Simulation summary

formula; symmetry; theory; remark; formation energy [eV/atom]
InKSe; Cmcm; DFT-LDA; doubtful: it includes the strain energy of another functional's geometry; -0.81